Computed values

Compound & Functional & Hirshfeld charge on the Pt in the first reactant [e] & C-H distance (reacting bond in the second reactant) [Å] & C-H Mayer bond order (reacting bond in the second reactant) & Hirshfeld charge on the C in the second reactant [e] \\
\hline
the gas-phase oxidative addition PtCl2(CO) + CH4 → PtH(CH3)Cl2(CO) & ωB97X-D3(BJ) & 0.41 & 1.10 & 1.00 & -0.17 \\